{"formula": "Si40O70 model of amorphous SiOₓ with x = 1.75", "case": "reaction Si-O + H2O → Si-OH + H-O of one molecule with one Si-O bond, host alone without the guest molecule, one representative 1.62 Å bond in a 125° Si–O–Si linkage, with 4 O ligands on the Si to be attacked and 2 Si on the leaving O", "xc": "r2SCAN+rVV10", "remark": "the glass is a bond-switching model", "Bader charge of the attacked Si [e]": 3.26, "Bader charge of the leaving O [e]": -1.63}
{"formula": "gaseous Co(OSi(OH)3)(CO)2", "xc": "ωB97X-D3(BJ)", "dipole moment [D]": 1.70}
{"formula": "a-SiO2 with 4.1 F atoms/nm²", "case": "etch step (*O)2SiF2 + COF2(g) → (*O)SiF3 + *OCOF (COF2 breaking the Si-O back bond), attack on the 1.61 Å bond of the Si with pre-reaction bonds to F (1.56, 1.58 Å) and O (1.60, 1.61 Å), in a cell of 1.45 nm²", "xc": "r2SCAN+rVV10", "remark": "one patch of a glass that a learned potential made; one site of one small amorphous model; the surface is metastable, as it has a lower form; charges from the smooth valence density", "Bader charge of the reacting O atom at the transition state [e]": -1.41, "Bader charge of the reacting Si atom at the transition state [e]": 3.29, "Bader charge of the reacting C atom at the transition state [e]": 2.26, "Bader charge of the reacting F atom at the transition state [e]": -0.69}
{"formula": "O-vacancy defect near the interface of an amorphous SiO2 film on amorphous InGaZnO4", "case": "within non-crystalline InGaZnO4, 3.1 Å from interface no. 2", "xc": "HISS", "remark": "one site in one model; a metastable level in HSE06; the glass itself may hold the carrier; the same calculation in HSE06 missed its lab check", "transition level above valence band of amorphous InGaZnO4 (+1/0) [eV]": 2.82}
{"formula": "bare Cu(110) surface", "case": "recoil ejection of Cu from the surface, 4.723 eV of kinetic energy imparted along the outward normal to the outermost Cu, bound to the surface by 7 Cu–Cu bonds, 0.72 nm² supercell at 0 K, one MD run", "xc": "r2SCAN molecular dynamics", "kinetic energy of the Cu along the normal (at 154.33 fs) [eV]": 0.51}
{"formula": "distorted, bare (100) slab of cubic TaN", "case": "surface Ta atom (bonded to 5 N, and to C of the adsorbate; 0.5 Å below the adsorbate-free surface's top heavy atom) beside reacted acetic acid (split into C2H3O (on Ta) and OH (on Ta)), adsorbate coverage of 0.65 per nm²", "xc": "r2SCAN ΔSCF on r2SCAN+rVV10 geometries", "remark": "its lab check passed, but had no case like this; the thin slab distorts; the surface is metastable, as it has a lower form; the slab is probably too thin, so it may be 0.4 eV off; its calibration, in a metal, may not carry over; other products may be lower", "core-level Ta 4f7/2 binding energy (from the Fermi level, calibrated to one measured line) [eV]": 23.43}
{"formula": "monoclinic HfO2", "sg": "P21/c", "case": "F on O's site, threefold O site, charge +1, no free-carrier scattering, averaged over directions", "xc": "r2SCAN + T-matrix and Boltzmann transport", "remark": "this method missed its lab check on dopants that give free carriers; the defect's scattering is probably a little low; the host's anharmonic force constants fit less well than usual", "threshold defect concentration (lowering the lattice thermal conductivity at 300 K by 10%) [cm⁻³]": 2.9e+20}
{"formula": "bare TiN(100)", "case": "reaction triazole → C2H2N3* + H* (by N-H scission, with the H going to the surface's N; triazole = 1,2,4-triazole), 1.16 nm² cell", "xc": "r2SCAN+rVV10", "Bader charge of the reacting Ti atom at the transition state [e]": 1.91, "Bader charge of the reacting H atom at the transition state [e]": 0.51}
{"formula": "gallium monophosphide", "case": "vacancy on P's site, q = +3, without phonon-carrier scattering", "xc": "HSE06 (partly with r2SCAN force constants) + T-matrix and Boltzmann transport", "remark": "the same calculation in r2SCAN missed its lab check on dopants that give free carriers; the defect's scattering is probably a little low; a lower structure may have been missed; this charge state may not be the stable one", "threshold defect concentration (lowering the lattice thermal conductivity at 300 K by 10%) [cm⁻³]": 1.1e+18, "threshold defect concentration (lowering the lattice thermal conductivity at 300 K by 50%) [cm⁻³]": 1.6e+19}
{"formula": "amorphous In-Ga-Zn oxide (In:Ga:Zn = 5:1:3)", "case": "In atom (bonded to 5 O; 3.85 Å from the defect) at an O vacancy holding one H (charge +1; as H on metal; the missing O was bonded to 3 In and 1 Zn; nearest metals In at 2.0 Å, In at 2.4 Å, In at 2.5 Å, Zn at 2.9 Å and In at 3.4 Å)", "xc": "LAK on r2SCAN geometries", "remark": "such values missed their lab check, which had only other elements; a learned potential made the glass; the structure isn't a minimum in HSE06", "quadrupole coupling C_Q of ¹¹⁵In [MHz]": 251}
{"formula": "2H-tungsten(IV) selenide", "case": "P-N pair (P_{Se}–N_{Se}), 2H polytype, at the measured lattice, charge 0, atom: P with 3 W at 2.40 to 2.43 Å, part of the defect", "xc": "r2SCAN ΔSCF", "remark": "such values missed their lab check, which had only other elements", "core-level P 2p binding-energy shift (relative to P on Se's site at charge -1) [eV]": 0.41, "initial-state part of the P 2p shift (relative to P on Se's site at charge -1) [eV]": 0.61, "final-state (screening) part of the P 2p shift (relative to P on Se's site at charge -1) [eV]": -0.20}
{"formula": "low-density amorphous InGaZnO4 (5.24 g/cm³)", "case": "O atom (bonded to 2 In and 2 Zn; 3.94 Å from the defect) at an O vacancy holding one H (charge -1; as H on metal; the missing O was bonded to 2 In and 2 Zn; nearest metals Zn at 2.1 Å, In at 2.2 Å, In at 2.3 Å, Zn at 2.3 Å and Ga at 3.4 Å)", "xc": "LAK on r2SCAN geometries", "remark": "such values missed their lab check; a learned potential made the glass; it may ionize in a larger cell; metals trap two of the electrons, and in HSE06 such forms are almost never as stable as charge +1", "quadrupole coupling C_Q of ¹⁷O [MHz]": 4.15}
{"formula": "LuZnSn2", "sg": "P4/nmm", "case": "r2SCAN structure", "xc": "r2SCAN + SOC", "ballistic conductance per area (across the (001) plane) [×10¹⁵ S/m²]": 0.399, "ballistic conductance per area (across the (100) plane) [×10¹⁵ S/m²]": 0.545, "ballistic conductance per area (across the (110) plane) [×10¹⁵ S/m²]": 0.510, "ballistic conductance per area (across the (101) plane) [×10¹⁵ S/m²]": 0.527, "ballistic conductance per area (across the (111) plane) [×10¹⁵ S/m²]": 0.503}
{"formula": "sinoite (disilicon dinitride oxide)", "case": "missing N atom (v_{N}), spin magnetic moments of 0 and 1 μB in charge states -1 and -2, respectively", "xc": "HISS", "mass-weighted displacement ΔQ between the charge states (-1/-2) [amu^½ Å]": 1.47, "largest displacement of an atom between the charge states (-1/-2) [Å]": 0.11}
{"formula": "non-crystalline In–Ga–Zn oxide with [In]:[Ga]:[Zn] = 1:1:2", "case": "O atom (bonded to 1 In and 3 Zn at 1.84 to 2.21 Å), pristine, quenched model 1", "xc": "HSE06 on r2SCAN geometries", "remark": "such values missed their lab check; a learned potential made the glass", "quadrupole coupling C_Q of ¹⁷O [MHz]": 2.67}
{"formula": "pristine Ir(111)", "case": "Cl atom (bonded to 3 Ir of the surface; one of 2 alike) of reacted SOCl2 (split into OS (on Ir) and 2 × Cl (on Ir)), adsorbate coverage of 0.98 per nm²", "xc": "PBEsol ΔSCF on r2SCAN+rVV10 geometries", "remark": "not checked against measurements; other products may be lower", "core-level Cl 2p3/2 binding-energy shift (relative to Cl bonded to S in gaseous SOCl2, after adding the adsorbate-free surface's work function) [eV]": -1.95}
{"formula": "F_O in amorphous In-Ga-Zn-O (In:Ga:Zn = 2:3:1)", "case": "O site originally coordinated by two Ga at 1.84 and 1.85 Å and one In at 2.16 Å", "xc": "HSE06 (relaxed in HSE06)", "remark": "a learned potential made the glass; not checked against measurements; one site in one model; the ion has left its site, so it's more like an interstitial near a neutral vacancy", "transition level below conduction band (+1/-1) [eV]": -0.54}
{"formula": "tungsten aluminium boride", "sg": "#63", "case": "DFT-r2SCAN optimised structure, c0 < a0 < b0", "xc": "r2SCAN meta-GGA", "product ρλ of resistivity and mean free path (constant mean free path, along a) [×10⁻¹⁶ Ω m²]": 14.1, "product ρλ of resistivity and mean free path (constant mean free path, along b) [×10⁻¹⁶ Ω m²]": 53.1, "product ρλ of resistivity and mean free path (constant mean free path, along c) [×10⁻¹⁶ Ω m²]": 24.2, "product ρλ of resistivity and mean free path (constant mean free path, from the conductivity's mean over directions) [×10⁻¹⁶ Ω m²]": 22.9}
{"formula": "Si27C18O45H54 supercell representing low-k OSG (SiCOH) with 2 terminal methyls per 3 Si", "case": "one HCl molecule, at the migration bottleneck of one glass model, centred 1.39 Å from the nearest atom before gas insertion, tightest contact 1.99 Å from guest H to host O", "xc": "PBE0-D3(BJ) on r2SCAN+rVV10 geometries", "remark": "not checked against measurements; the glass is a bond-switching model", "barrier to permeation (highest point of the easiest path through the glass, relative to the free gas) [eV]": 0.47, "barrier to diffusion (highest point of the easiest path through the glass, relative to the lowest site) [eV]": 0.85}
{"formula": "[In(H2O)6]³⁺ + C3H3N2⁻ ⇌ [In(C3H4N2)(OH)(H2O)4]²⁺ + H2O in water", "case": "ligand, in any protonation state: imidazole", "xc": "ωB97M-V/SMD//B3LYP-D4 with 12 explicit outer waters", "remark": "this method missed its lab check; the method's mean absolute error on like measurements is 1.8 log units", "log10 of the binding constant at 25 °C": 16.5, "standard Gibbs energy of reaction at 25 °C [kJ/mol]": -94.2}
{"formula": "pristine RuAl(110)", "case": "C atom (bonded to 2 O, and to Ru of the surface) of intact adsorbed CO2, adsorbate coverage of 1.00 per nm²", "xc": "r2SCAN+rVV10", "shortest bond length C-O [Å]": 1.23, "longest bond length C-O [Å]": 1.24, "bond length C-Ru (to the surface) [Å]": 2.03, "height above the adsorbate-free surface's top heavy atom [Å]": 1.9}
{"formula": "vacancy-compensated Ba-doped ZrO2 (monoclinic, P21/c) with 6.25% Ba on cation sites and 3.12% vacancies on O sites", "case": "0 GPa, Zr30Ba2O62 quasirandom supercell, single configuration", "xc": "r2SCAN meta-GGA", "remark": "not checked against measurements", "mean optical permittivity": 4.81}
{"formula": "rutile TiO2/HfO2 (101) superlattice", "case": "m = 2 and n = 1 cation layers, stress σ = 0, SG P21/c, parent rutile basis", "xc": "PBEsol on r2SCAN+rVV10 geometries", "remark": "this method missed its lab check; the rutile cell can't hold a distortion that may lower it", "optical permittivity along a": 6.22, "optical permittivity along b": 6.35, "optical permittivity along c": 7.20}
{"formula": "Si dangling orbital (•Si≡Ge2O) in the near-interface region of HfO2/SiO2 on (001)-oriented Si0.75Ge0.25 strained to the Si lattice", "case": "0.4 Å into the Si0.75Ge0.25 from interface 4, the lower (001) face of Si0.75Ge0.25 against SiO2, total charge 0, reaction: Si-H + H2O → Si-OH + H2", "xc": "HISS", "remark": "one path at one site in one model; the molecule starts bonded to another atom; more than one step, with one saddle converged; not checked against measurements", "forward barrier [eV]": 2.62}